First-principles data

Crystal	Space group	System	Theory	Remark	Result
NH2NH on I-precovered Mo(110) (6.2 I/nm²)	-	periodic surface cell of 1.12 square nanometres	rev-vdW-DF2	-	net atoms-in-molecules (AIM) charge of the adsorbate -0.49 e; ΔΦ_ads -0.21 eV; harmonic ν_max of the adsorbate 3292 cm^-1
cluster of 6 Sb atoms on Ir(111)	-	unreacted with the surface	RPBE	the same calculation in r2SCAN+rVV10 missed its lab check; a larger cell may hold a lower, longer shape	energy of the heaped or upright form relative to the flat-lying form 2.72 eV
wurtzite AlN	P6_3mc, no. 186	substitutional Ni on the Al site (Ni_Al), charge +1, spin 1, about C3v symmetry, nucleus: Al with 4 N at 1.88 to 1.90 Å, 3.14 Å from the atom with the most spin, mean of 6 alike	HSE06	may be spin-contaminated; the isotropic part lacks core polarization	aluminum-27 A-tensor principal value closest to zero 0.86 MHz; principal ²⁷Al hyperfine coupling of second-largest magnitude 1.41 MHz; ²⁷Al principal hyperfine constant A_ii (largest in magnitude) 4.15 MHz
rutile TiO2 with 1 Y for Ti and 1 Cl for O in 16 formula units	-	lowest arrangement found, stress-free, space group Cm	PBEsol	not checked against measurements; the rutile cell can't hold a distortion that may lower it	lowest Γ-point optical phonon frequency (48-atom cell, no LO-TO splitting) 25 cm^-1; maximum optical phonon frequency at Γ (48-atom cell, LO–TO splitting neglected) 816 cm^-1
oxygen vacancy near the interface of germanium (001) with Al2O3	-	0.4 Å into amorphous Al2O3 from interface 1, the upper Ge(001) face against Al2O3	HSE06	one site in one model; a metastable level; includes a wider rearrangement of the stack; the carrier is trapped on other atoms nearby; its rebonding leaves an atom further out short of a bond; this method missed its lab check	trap energy E_T − E_V for the -1/-2 transition, referenced to the Ge valence band 0.59 eV
isolated O adatom on Nb(100)	-	-	transition-state theory on PBEsol with r2SCAN+rVV10's prefactor	the same calculation in r2SCAN+rVV10 missed its lab check on barriers	site-to-site jump frequency per path along the easiest direction at 25 °C 150 s⁻¹; site-to-site jump frequency per path along the easiest direction at 100 °C 20000 s⁻¹; site-to-site jump frequency per path along the easiest direction at 250 °C 5.3e+06 s⁻¹; site-to-site jump frequency per path along the easiest direction at 400 °C 1.2e+08 s⁻¹
clean Ru(0001)	-	N atom (bonded to 2 C and W, and to Ru of the surface) of intact adsorbed W(NtBu)2(NMe2)2, at a coverage of 0.63/nm²	r2SCAN on r2SCAN+rVV10 geometries	partly dissociated, with a bond stretched by over 18%; at best metastable, as a reacted form is lower	net Bader charge of the nitrogen atom in the ground state -1.15 e; net Bader charge of the core-ionized nitrogen atom, core-hole charge included -1.16 e; adsorbate's uptake of Bader electrons in response to core ionisation (overstates the charge transfer) 0.70
alpha-Al2O3	R-3c, no. 167	substitutional F on the O site adjacent to substitutional Hf on the Al site (F_O–Hf_Al), charge +1, spin 1/2, about C1 symmetry, nucleus: Hf with 5 O at 1.99 to 2.12 Å and 1 F at 2.10 Å, part of the defect and with the most spin	DD-PBE0 on HSE06 geometries	-	integrated spin magnetization in the atom's Voronoi volume 0.544 electrons
rhombohedral LaAlO3	-	substitutional Hf on the Al site adjacent to the H interstitial (Hf_Al–H_i), lowest formation energy configuration for each q	DD-r2SCAN	rough, as the host's stress is far from linear; the supercell may bias an open shell's anisotropy; not checked against measurements	algebraically smallest eigenvalue of P_ij, the elastic dipole tensor, in the +1 charge state with E_F at the valence-band edge (positive if the crystal expands) 19.3 eV; middle eigenvalue of the elastic dipole tensor, charge state +1, E_F at the valence band maximum (positive for lattice expansion) 25.5 eV; largest elastic dipole eigenvalue at charge +1, Fermi energy at the valence-band maximum (positive if the lattice expands) 33.7 eV
SiC	F-43m, no. 216	substitutional O on the C site at the C-core 90° Shockley partial, Burgers vector 1/6⟨112⟩, line along ⟨110⟩, glide plane (111), core structure: glide set, with the double-period reconstruction, one defect per 12.3 Å of line	r2SCAN	not checked against measurements	(+2/+1) transition level above the bulk valence band maximum for the defect in bulk material 1.43 eV; (+1/0) transition level above the bulk valence band maximum for the defect in bulk material 1.69 eV
isolated Zr adatom on Au(111)	-	-	r2SCAN+rVV10	-	energy of the hcp hollow relative to the fcc hollow -0.028 eV
bare Ge(100), with buckled dimers (p(2×2))	-	reaction TiCl3* → TiCl2* + Cl* (further dissociation; following TiCl4 → TiCl3* + Cl*; the grafted Ti is bonded to two Ge of the surface), 1.28 nm² cell	transition-state theory on r2SCAN+rVV10	not checked against measurements; a spin crossing wasn't calculated	log10(k/s⁻¹) at 100 °C -6.3; log10(k/s⁻¹) at 200 °C -2.3; log10(k/s⁻¹) at 300 °C 0.2; log10(k/s⁻¹) at 400 °C 2.0
wurtzite GaN	-	substitutional Fe on the Ga site adjacent to a vacant Ga site (Fe_Ga–Va_Ga), lowest formation energy configuration for each q	DD-r2SCAN	the spin is unsure; not checked against measurements	P_min (q = 0), lowest principal value of the elastic dipole tensor P_ij (P > 0 for expansion) 4.1 eV; intermediate eigenvalue of the elastic dipole tensor in charge state 0 (positive for lattice expansion) 5.0 eV; maximum eigenvalue of the elastic dipole tensor P_ij for q = 0 (positive = expansive) 5.9 eV
hexagonal InN	-	Li interstitial (Li_i)	r2SCAN	-	lithium Bader net charge at a total defect charge of +1 0.86 e
the aqueous oxidation of the Ge-Ge bond of Ge(OGeH3)2(GeH3)-GeH3 (a cluster model of germanium under its native oxide) by HO2⁻	-	3 further explicit waters, etchant at 1 mol/L, multistep oxidation	PBE0-D3(BJ)/SMD//B3LYP-D4	this method missed its lab check; ωB97M-V's barriers for Ge and SiGe are far above those from measured etch rates	effective activation Gibbs energy at 25 °C (maximum rise above the lowest preceding minimum, reactants included) 62.6 kJ mol⁻¹; log10 of the reaction rate per bond in 1/s from the Eyring equation at 25 °C with 1 M etchant 1.8
Sc substituting for Ti at the 180° domain wall on (100) in tetragonal BaTiO3	-	a and b constrained to SrTiO3 substrate values, total defect charge q = -1, defect at x, y, z = (0.5, 0.5, 0.5) in the non-polar parent phase cell, one per 65 Å² of wall area, no bowing or kinks during wall motion	r2SCAN on r2SCAN+rVV10 geometries	not checked against measurements; uncorrected for its images' field, which can attract the wall	energy barrier for the domain wall to step through the defect in the easier direction 0.163 eV; E_a for the wall step through the defect, harder direction 0.163 eV; overall activation energy for the domain wall to cross the defect, easier direction 0.368 eV; highest overall energy barrier for domain-wall motion past the defect in the harder direction 0.369 eV